Simulation summary

* monoclinic hafnium oxide, palladium dopant on a hafnium site, charge 0, atom: Pd with 6 O at 1.96 to 2.16 Å, part of the defect: r2SCAN ΔSCF (remark: such values missed their lab check, which had only other elements) initial-state part of the Pd 3d shift (relative to Pd on Hf's site at charge -2) 4.01 eV